Crystal, Space group, Case, Theory, Remark, Substitutional energy [eV]
stephanite (Ag5SbS4), -, "Pb dopant on a Sb site (Pb_Sb), substituted fraction x = 1/4", GGA-PBEsol, -, 0.00
spinel GeCu2O4, I41/amd, "Si substituting for Ge, 1 in 4", PET-OMat-S (machine-learned potential), -, -3.10
K3BAs2, C2/c, "Te dopant on an As site (Te_As), substituted fraction x = 1/8", r2SCAN+D3(BJ)-ATM, doubtful: it includes the strain energy of another functional's geometry, 0.56
Mo3Te4, R-3, "P dopant on a Te site (P_Te) (3-fold site), substituted fraction x = 1/16", TM, -, 0.93
Zr3SiN, Cmcm, "Ge dopant on a Si site (Ge_Si), substituted fraction x = 1/6", r2SCAN meta-GGA, -, 0.00
orthorhombic zinc silicon nitride, Pna21, "Sb dopant on a Zn site (Sb_Zn), substituted fraction x = 1/8", PET-OMat-S (machine-learned potential), -, 4.48
Ir3Nb, Pm-3m, "Al dopant on a Nb site (Al_Nb), substituted fraction x = 1/8", r2SCAN+D3(BJ), doubtful, 0.69
AlCu2PtSc4, R-3m, "Ag dopant on a Cu site (Ag_Cu), substituted fraction x = 1/8", MS-PBEl, doubtful: it includes the strain energy of another functional's geometry, -0.12